Calculated properties

* amorphous mixed oxide of indium, gallium and zinc in the atomic proportions 5:1:6, O atom (bonded to 2 In, 1 Ga and 1 Zn; 3.04 Å from the defect) at interstitial H (charge -1; as H on metal; nearest metals In at 1.9 Å, In at 2.1 Å, Zn at 2.7 Å, Zn at 2.9 Å and In at 3.1 Å): r²SCAN (remark: such values missed their lab check; a learned potential made the glass; usually not the lowest form at this charge) C_Q (e²qQ/h) of ¹⁷O -2.21 MHz, asymmetry parameter of the nuclear quadrupole interaction 0.60
* amorphous ternary oxide containing gallium and zinc in a mole ratio of 5 to 1, O atom (neighbours Ga at 1.88 Å (which has 4 O), Ga at 1.94 Å (3 O), Ga at 1.94 Å (5 O), Zn at 2.47 Å (5 O); 2.66 Å from the defect) at interstitial H (charge -1; as H on metal; nearest metals Ga at 1.5 Å, Zn at 2.1 Å, Ga at 2.5 Å, Ga at 2.8 Å and Ga at 2.9 Å): HSE06 on r2SCAN geometries (remark: such values missed their lab check; a learned potential made the glass; usually not the lowest form at this charge) C_Q (e²qQ/h) of ¹⁷O 3.97 MHz, asymmetry parameter of the nuclear quadrupole interaction 0.29
* amorphous mixed oxide of indium, gallium and zinc in the atomic proportions 1:4:1, O atom (bonded to 1 In, 1 Ga and 2 Zn; 2.96 Å from the defect) at an O vacancy holding two H (charge 0; as two H on metals; the missing O was bonded to 3 Ga; nearest metals Ga at 2.1 Å, Ga at 2.3 Å, Ga at 2.9 Å, Zn at 3.0 Å and Ga at 3.2 Å): HSE06 on r2SCAN geometries (remark: such values missed their lab check; a learned potential made the glass; includes a lasting rearrangement of the glass; the sign means little, as η is near 1) C_Q (e²qQ/h) of ¹⁷O -2.65 MHz
* amorphous Ga-Zn oxide (Ga:Zn = 1:1), O atom (bonded to 1 Ga and 3 Zn; to 1 Ga and 2 Zn without the defect; 1.92 Å from the defect) at an O vacancy holding one H (charge -1; as H on metal; the missing O was bonded to 1 Ga and 3 Zn; nearest metals Zn at 1.7 Å, Zn at 1.9 Å, Ga at 2.2 Å, Zn at 2.6 Å and Ga at 3.2 Å): HSE06 on r2SCAN geometries (remark: such values missed their lab check; a learned potential made the glass; metals trap two of the electrons) C_Q (e²qQ/h) of ¹⁷O -3.67 MHz
* amorphous Ga-Zn oxide (Ga:Zn = 1:5), O atom (bonded to 4 Zn at 1.94 to 2.01 Å), defect-free, quenched sample 5: LAK on r2SCAN geometries (remark: such values missed their lab check; a learned potential made the glass) C_Q (e²qQ/h) of ¹⁷O 3.10 MHz
* amorphous mixed oxide of indium, gallium and zinc in the atomic proportions 2:1:3, O atom (bonded to 2 In and 2 Zn; 3.30 Å from the defect) at an O vacancy holding one H (charge -1; as H on metal; the missing O was bonded to 1 In and 3 Zn; nearest metals In at 1.6 Å, Zn at 2.0 Å, Zn at 2.0 Å, Zn at 2.2 Å and Zn at 3.1 Å): LAK on r2SCAN geometries (remark: such values missed their lab check; a learned potential made the glass; it may ionize in a larger cell; metals trap two of the electrons, and in HSE06 such forms are almost never as stable as charge +1; the sign means little, as η is near 1) C_Q (e²qQ/h) of ¹⁷O -2.29 MHz
* amorphous In-Ga-Zn oxide (In:Ga:Zn = 3:2:1), O atom (bonded to 2 In and 1 Ga at 1.90 to 2.13 Å), defect-free, quenched sample 5: LAK on r2SCAN geometries (remark: such values missed their lab check; a learned potential made the glass) C_Q (e²qQ/h) of ¹⁷O 4.82 MHz
* non-crystalline In2O3, O atom (bonded to 4 In; 3.84 Å from the defect) at interstitial H (charge -1; as H on metal; nearest metals In at 1.8 Å, In at 2.0 Å, In at 2.9 Å, In at 3.1 Å and In at 3.1 Å): r²SCAN (remark: such values missed their lab check; a learned potential made the glass; usually not the lowest form at this charge; includes a lasting rearrangement of the glass) C_Q (e²qQ/h) of ¹⁷O 1.23 MHz, asymmetry parameter of the nuclear quadrupole interaction 0.57
* amorphous ternary oxide containing indium and zinc in a mole ratio of 2 to 1, O atom (bonded to 3 In; to 4 In without the defect; 2.65 Å from the defect) at an O vacancy (charge +2; the missing O was bonded to 3 In; nearest metals In at 2.0 Å, In at 2.3 Å, Zn at 3.3 Å, In at 3.3 Å and In at 3.6 Å): HSE06 on r2SCAN geometries (remark: such values missed their lab check; a learned potential made the glass; the structure isn't a minimum in HSE06; includes a lasting rearrangement of the glass) C_Q (e²qQ/h) of ¹⁷O 5.19 MHz
* amorphous mixed oxide of indium, gallium and zinc in the atomic proportions 2:1:2, O atom (bonded to 2 Ga and 1 Zn; 3.88 Å from the defect) at an O vacancy (charge +2; the missing O was bonded to 2 In and 1 Zn; nearest metals In at 1.7 Å, In at 2.4 Å, Zn at 2.8 Å, Ga at 3.1 Å and Zn at 3.5 Å): HSE06 on r2SCAN geometries (remark: such values missed their lab check; a learned potential made the glass) C_Q (e²qQ/h) of ¹⁷O 4.16 MHz
* amorphous In-Ga oxide (In:Ga = 3:1), O atom (bonded to 3 In and 1 Ga; 3.44 Å from the defect) at an O vacancy (charge +2; the missing O was bonded to 3 In and 1 Ga; nearest metals In at 2.1 Å, Ga at 2.4 Å, In at 2.5 Å, In at 2.7 Å and Ga at 3.3 Å): r²SCAN (remark: such values missed their lab check; a learned potential made the glass) C_Q (e²qQ/h) of ¹⁷O 3.47 MHz, asymmetry parameter of the nuclear quadrupole interaction 0.58
* non-crystalline Ga2O3, O atom (bonded to 3 Ga; 3.06 Å from the defect) at interstitial H (charge -1; as H on metal; nearest metals Ga at 1.6 Å, Ga at 1.9 Å, Ga at 2.9 Å, Ga at 3.0 Å and Ga at 3.4 Å): HSE06 on r2SCAN geometries (remark: such values missed their lab check; a learned potential made the glass; usually not the lowest form at this charge; includes a lasting rearrangement of the glass) C_Q (e²qQ/h) of ¹⁷O 5.98 MHz
* amorphous In-Ga oxide (In:Ga = 1:1), O atom (bonded to 2 In and 1 Ga; 3.78 Å from the defect) at interstitial H (charge -1; as a hydroxyl; nearest metals Ga at 2.3 Å, Ga at 2.6 Å, In at 2.6 Å, Ga at 2.6 Å and In at 2.7 Å): LAK on r2SCAN geometries (remark: such values missed their lab check; a learned potential made the glass; metals trap two of the electrons, and in HSE06 such forms are almost never as stable as charge +1; includes a lasting rearrangement of the glass) C_Q (e²qQ/h) of ¹⁷O 4.74 MHz
* amorphous ternary oxide containing indium and zinc in a mole ratio of 1 to 3, O atom (bonded to 1 In and 2 Zn; 2.59 Å from the defect) at interstitial H (charge -1; as H on metal; nearest metals Zn at 1.7 Å, In at 1.9 Å, Zn at 2.2 Å, In at 2.5 Å and Zn at 2.9 Å): r²SCAN (remark: such values missed their lab check; a learned potential made the glass; usually not the lowest form at this charge) C_Q (e²qQ/h) of ¹⁷O 2.30 MHz, asymmetry parameter of the nuclear quadrupole interaction 0.82
* amorphous ternary oxide containing indium and gallium in a mole ratio of 1 to 5, O atom (bonded to 2 Ga; to 1 In and 2 Ga without the defect; 3.68 Å from the defect) at interstitial H (charge +1; as a hydroxyl; nearest metals Ga at 2.4 Å, Ga at 2.5 Å, Ga at 2.7 Å, Ga at 2.7 Å and In at 3.5 Å): HSE06 on r2SCAN geometries (remark: such values missed their lab check; a learned potential made the glass; includes a lasting rearrangement of the glass; the sign means little, as η is near 1) C_Q (e²qQ/h) of ¹⁷O -5.25 MHz
* amorphous ternary oxide containing indium and gallium in a mole ratio of 1 to 2, O atom (bonded to 3 Ga; 3.91 Å from the defect) at an O vacancy with one H 2.3 Å away (charge -1; as H on metal; the missing O was bonded to 1 In and 3 Ga; the metals nearest to the vacant site are Ga at 1.6 Å, Ga at 1.7 Å, Ga at 2.3 Å, In at 2.7 Å and Ga at 3.3 Å): LAK on r2SCAN geometries (remark: such values missed their lab check; a learned potential made the glass; metals trap two of the electrons, and in HSE06 such forms are almost never as stable as charge +1) C_Q (e²qQ/h) of ¹⁷O 5.22 MHz
* amorphous mixed oxide of indium, gallium and zinc in the atomic proportions 1:3:6, O atom (bonded to 2 Ga and 2 Zn; 3.67 Å from the defect) at interstitial H (charge -1; as a hydroxyl; nearest metals Ga at 2.5 Å, Zn at 2.5 Å, In at 3.0 Å, In at 3.0 Å and Ga at 3.0 Å): r²SCAN (remark: such values missed their lab check; a learned potential made the glass; it may ionize in a larger cell; metals trap two of the electrons, and in HSE06 such forms are almost never as stable as charge +1) C_Q (e²qQ/h) of ¹⁷O 2.04 MHz, asymmetry parameter of the nuclear quadrupole interaction 0.30
* amorphous ternary oxide containing indium and zinc in a mole ratio of 5 to 1, O atom (bonded to 3 In and 1 Zn; 2.88 Å from the defect) at interstitial H (charge -1; as H on metal; nearest metals Zn at 1.7 Å, In at 2.0 Å, Zn at 2.5 Å, Zn at 3.2 Å and In at 3.3 Å): HSE06 on r2SCAN geometries (remark: such values missed their lab check; a learned potential made the glass; usually not the lowest form at this charge) C_Q (e²qQ/h) of ¹⁷O 2.36 MHz
* amorphous mixed oxide of indium, gallium and zinc in the atomic proportions 1:2:1, O atom (bonded to 3 Ga; 2.87 Å from the defect) at an O vacancy holding one H (charge -1; as H on metal; the missing O was bonded to 1 In and 2 Ga; nearest metals Ga at 1.9 Å, In at 2.0 Å, Ga at 2.5 Å, Zn at 2.7 Å and In at 3.1 Å): LAK on r2SCAN geometries (remark: such values missed their lab check; a learned potential made the glass; metals trap two of the electrons, and in HSE06 such forms are almost never as stable as charge +1; includes a lasting rearrangement of the glass) C_Q (e²qQ/h) of ¹⁷O 4.89 MHz
* amorphous mixed oxide of indium, gallium and zinc in the atomic proportions 2:3:1, O atom (bonded to 1 In and 2 Ga at 1.86 to 2.16 Å), pristine structure from quench run 7: r2SCAN with semicore states (remark: such values missed their lab check; a learned potential made the glass) C_Q (e²qQ/h) of ¹⁷O 5.47 MHz
* amorphous ternary oxide containing indium and zinc in a mole ratio of 1 to 2, O atom (bonded to 2 In and 2 Zn; 3.20 Å from the defect) at interstitial H (charge -1; as H on metal; nearest metals In at 1.9 Å, Zn at 2.0 Å, In at 2.2 Å, In at 3.2 Å and In at 3.2 Å): HSE06 on r2SCAN geometries (remark: such values missed their lab check; a learned potential made the glass; usually not the lowest form at this charge) C_Q (e²qQ/h) of ¹⁷O 2.28 MHz
* amorphous ternary oxide containing gallium and zinc in a mole ratio of 1 to 2, O atom (bonded to 4 Zn; 2.82 Å from the defect) at an O vacancy holding two H (charge 0; as two H on metals; the missing O was bonded to 1 Ga and 3 Zn; nearest metals Ga at 1.7 Å, Zn at 2.2 Å, Zn at 2.4 Å, Zn at 2.5 Å and Zn at 3.3 Å): LAK on r2SCAN geometries (remark: such values missed their lab check; a learned potential made the glass; includes a lasting rearrangement of the glass) C_Q (e²qQ/h) of ¹⁷O -1.88 MHz
* amorphous ternary oxide containing indium and zinc in a mole ratio of 1 to 5, O atom (bonded to 4 Zn; 3.63 Å from the defect) at interstitial H (charge +1; as a hydroxyl; nearest metals Zn at 2.3 Å, Zn at 2.4 Å, Zn at 2.5 Å, Zn at 2.6 Å and Zn at 3.1 Å): LAK on r2SCAN geometries (remark: such values missed their lab check; a learned potential made the glass) C_Q (e²qQ/h) of ¹⁷O -1.96 MHz
* amorphous ternary oxide containing indium and zinc in a mole ratio of 1 to 1, O atom (bonded to 3 In; to 3 In and 1 Zn without the defect; 2.60 Å from the defect) at an O vacancy holding one H (charge -1; as H on metal; the missing O was bonded to 1 In and 2 Zn; nearest metals Zn at 1.8 Å, In at 2.4 Å, Zn at 2.4 Å, In at 3.4 Å and Zn at 3.7 Å): HSE06 on r2SCAN geometries (remark: such values missed their lab check; a learned potential made the glass; it may ionize in a larger cell; metals trap two of the electrons, and in HSE06 such forms are almost never as stable as charge +1) C_Q (e²qQ/h) of ¹⁷O 5.96 MHz
* amorphous mixed oxide of indium, gallium and zinc in the atomic proportions 1:3:2, O atom (bonded to 3 Ga; 3.63 Å from the defect) at interstitial H (charge +1; as a hydroxyl; nearest metals Ga at 2.4 Å, Zn at 2.6 Å, In at 3.0 Å, Ga at 3.1 Å and Zn at 3.3 Å): HSE06 on r2SCAN geometries (remark: such values missed their lab check; a learned potential made the glass) C_Q (e²qQ/h) of ¹⁷O 6.03 MHz
* amorphous ternary oxide containing gallium and zinc in a mole ratio of 2 to 1, O atom (bonded to 1 Ga and 2 Zn; 2.75 Å from the defect) at interstitial H (charge +1; as a hydroxyl; nearest metals Ga at 2.3 Å, Zn at 2.6 Å, Zn at 2.6 Å, Ga at 3.1 Å and Zn at 3.1 Å): HSE06 on r2SCAN geometries (remark: such values missed their lab check; a learned potential made the glass) C_Q (e²qQ/h) of ¹⁷O -5.56 MHz
* amorphous mixed oxide of indium, gallium and zinc in the atomic proportions 3:1:1, O atom (bonded to 2 In and 1 Ga at 1.85 to 2.12 Å), pristine structure from quench run 6: r2SCAN with semicore states (remark: such values missed their lab check; a learned potential made the glass) C_Q (e²qQ/h) of ¹⁷O 5.18 MHz
* amorphous ternary oxide containing indium and gallium in a mole ratio of 2 to 1, O atom (bonded to 2 In and 1 Ga; 3.01 Å from the defect) at an O vacancy holding one H (charge +1; as H on metal; the missing O was bonded to 2 In and 2 Ga; nearest metals Ga at 1.8 Å, Ga at 2.6 Å, In at 2.7 Å, Ga at 3.5 Å and Ga at 3.5 Å): LAK on r2SCAN geometries (remark: such values missed their lab check; a learned potential made the glass; includes a lasting rearrangement of the glass) C_Q (e²qQ/h) of ¹⁷O 5.48 MHz
* low-density non-crystalline InGaZnO4 (mass density 4.75 g/cm³), O atom (bonded to 2 In and 1 Zn; 3.56 Å from the defect) at an O vacancy (charge +2; the missing O was bonded to 2 In and 1 Ga; nearest metals Ga at 2.1 Å, In at 2.3 Å, In at 3.2 Å, In at 3.2 Å and Zn at 4.0 Å): r²SCAN (remark: such values missed their lab check; a learned potential made the glass; includes a lasting rearrangement of the glass) C_Q (e²qQ/h) of ¹⁷O 3.67 MHz, asymmetry parameter of the nuclear quadrupole interaction 0.45
* amorphous In-Ga-Zn oxide (In:Ga:Zn = 3:1:2), O atom (bonded to 3 In and 1 Ga; 3.85 Å from the defect) at an O vacancy holding one H (charge -1; as H on metal; the missing O was bonded to 1 In and 2 Zn; nearest metals Zn at 1.8 Å, Zn at 2.0 Å, In at 2.1 Å, In at 3.3 Å and Ga at 3.4 Å): HSE06 on r2SCAN geometries (remark: such values missed their lab check; a learned potential made the glass; it may ionize in a larger cell; metals trap two of the electrons, and in HSE06 such forms are almost never as stable as charge +1) C_Q (e²qQ/h) of ¹⁷O -2.46 MHz